First-principles data

## HfZr₃P₄ (Pm-3m, #221)
HSE06 results
density of states within about 0.2 eV of the Fermi level: 0.399 states/eV per atom

## Ru₂HfGe₂ (I4/mmm, #139)
PBEsol results
density of states within about 0.2 eV of the Fermi level: 0.374 states/eV per atom
shear modulus (Hill average): 55.02 GPa
Young's modulus (Hill average): 150.5 GPa
elastic constant C11: 247.7 GPa
elastic constant C12: 162.9 GPa
elastic constant C13: 146.3 GPa

## Li₂Cu (P4/mmm, #123), at the lattice parameters of Ag₂Cu
WC results
density of states within about 0.2 eV of the Fermi level: 0.383 states/eV per atom

## V₂W (I4/mmm, #139)
PBEsol results
density of states within about 0.2 eV of the Fermi level: 1.140 states/eV per atom
mean Fermi velocity: 4.313 10⁵ m/s
Drude plasma energy (mean over directions): 7.291 eV
Drude plasma energy (in the basal plane): 7.583 eV
Drude plasma energy (along c): 6.668 eV
resistivity times mean free path, ρλ (mean over directions): 4.902 10⁻¹⁶ Ω m²

## Ti₆PtPd (Pm-3, #200)
WC results
density of states within about 0.2 eV of the Fermi level: 1.323 states/eV per atom

## HfPdNi₂Ge₂ (P4mm, #99), +2% biaxial strain parallel to (001)
WC results
density of states within about 0.2 eV of the Fermi level: 0.964 states/eV per atom

## ScAuTe3 (Cmc21)
r²SCAN+rVV10 results
density of states within about 0.2 eV of the Fermi level: 0.463 states/eV per atom

## Zr₂VC (P-6m2, #187), at the lattice parameters of Zr₂TiC
r²SCAN+SOC results
density of states within about 0.2 eV of the Fermi level: 1.027 states/eV per atom